First-principles data

We ran HSE06@PBE on α-AlNaO2 and found that its computed Eg (direct) is 7.126 eV.
When ordered Sn0.5Si0.5O2 [Pmmm] (under an applied pressure of 20 GPa) is calculated with GW (G0W0@PBE), the computed Eg (direct) is 4.913 eV.